[r2SCAN] dilanthanum triselenide(001) (P2₁/m, monoclinic), 8.4 Å thin film: surface energy γ = 0.88 J m-2
[MACE-MPA-0+D3(BJ) (machine-learned potential)] iridium dinitride(010) (P2₁/c, monoclinic), 7.3 Å thin film (remark: doubtful): surface energy γ = 2.62 J m-2
[optB86b-vdW] calcium aluminum silicon nitride(100) (P2₁, monoclinic), 14.7 Å thin film (remark: doubtful: it includes the strain energy of another functional's geometry): surface energy γ = 1.73 J m-2
[optB88-vdW] Al₂C₂Nb₃Zr(112̄0) (P3m1, trigonal), 4.7 Å thin film (remark: doubtful: it includes the strain energy of another functional's geometry): surface energy γ = 2.57 J m-2
[PBEsol] Ga₂I₃(110) (P2₁/c, monoclinic), 10.2 Å thin film (remark: doubtful: a missing or small moment may come from starting with too little spin, or none): surface energy γ = 0.22 J m-2
[PBEsol] CrMo₈W₂(100) (C2/m, monoclinic), 22.9 Å thin film: surface energy γ = 3.78 J m-2
[HSE06] Sr2In3Bi2 (C2/m), (100) surface, 5.6 Å film (remark: doubtful: it includes the strain energy of another functional's geometry): surface energy γ = 0.37 J m-2
[HSE06] Sn₂SrTe₃(010) (C2/m, monoclinic), 6.8 Å thin film (remark: doubtful: it includes the strain energy of another functional's geometry): surface energy γ = 0.55 J m-2
[OFR2] Co₂NiSi₂Ti(100) (Pmn2₁, orthorhombic), 7.2 Å thin film (remark: doubtful: it includes the strain energy of another functional's geometry): surface energy γ = 2.40 J m-2
[HSE06] La₂Ni₃Si₂(100) (C2/m, monoclinic), 9.5 Å thin film (remark: doubtful: it includes the strain energy of another functional's geometry): surface energy γ = 1.16 J m-2
[PBEsol] Ni₃V₂(100) (Cmcm, orthorhombic), 19.0 Å thin film: surface energy γ = 3.00 J m-2
[PET-OMAD-S (machine-learned potential)] magnesium ditelluride(010) (Pnnm, orthorhombic), 17.6 Å thin film: surface energy γ = 0.32 J m-2
[PBEsol] CGe₅Si₄(112̄0) (R3m, rhombohedral), 7.6 Å thin film: surface energy γ = 0.90 J m-2
[PBEsol] CdZn4Te5 (I-4), (100) surface, 9.7 Å film: surface energy γ = 0.59 J m-2
[HSE06] Cd₂Gd(112̄0) (P6/mmm, hexagonal), 7.4 Å thin film (remark: doubtful: it includes the strain energy of another functional's geometry): surface energy γ = 1.04 J m-2
[r2SCAN] CaLa2ThN4 (I4/mmm), (100) surface, 12.8 Å film: surface energy γ = 0.73 J m-2
[PET-OMat-S (machine-learned potential)] BiTe₂Y₃(100) (C2/m, monoclinic), 12.3 Å thin film: surface energy γ = 0.30 J m-2
[PBEsol] Bi₄SeY₅(100) (I4/m, tetragonal), 9.7 Å thin film: surface energy γ = 0.81 J m-2
[r2SCAN] BeSiTe₄Tl₂(100) (I4̄2m, tetragonal), 12.5 Å thin film: surface energy γ = 0.19 J m-2
[PET-MAD-S 1.6 (machine-learned potential)] Sc₂TiZn₃(110) (P4/mmm, tetragonal), 4.6 Å thin film: surface energy γ = 1.58 J m-2
[LDA] Rb2SrSnTe4 (I-42m), (100) surface, 13.0 Å film (remark: doubtful: it includes the strain energy of another functional's geometry): surface energy γ = 0.25 J m-2
[PET-OMAD-S (machine-learned potential)] CuSr₂(101) (I4/mmm, tetragonal), 11.0 Å thin film: surface energy γ = 0.38 J m-2
[HSE06] IrCo4 (I4/mmm), (101) surface, 7.6 Å film (remark: doubtful: it includes the strain energy of another functional's geometry): surface energy γ = 2.22 J m-2
[r2SCAN] magnesium orthogermanate(001) (Fddd, orthorhombic), 10.8 Å thin film: surface energy γ = 1.18 J m-2